Computed values

When chalcopyrite silver aluminium telluride is calculated with DD-r²SCANH with spin-orbit coupling, the minimum direct energy gap less the fundamental gap with the dielectric-dependent hybrid DD-r²SCANH is 0.00 eV.

When GdNiGa4 [Cmcm] is calculated with r²SCAN+rVV10, the mass density is 8.17 g/cm3, the ΔE vs. competing phases is 3 meV per atom, the E_coh per atom is 4.13 eV/atom and the DOS at EF is 0.31 per eV per atom.

We ran DFT (PBE) on La2O2Se (lanthanum oxyselenide) [Amm2] and found that its mass density is 5.66 g/cm3 and its E_coh per atom is 6.06 eV/atom.

We ran r²SCAN+U on Ag2F6FeLi [Fm-3m] and found that its mass density is 5.52 g/cm3.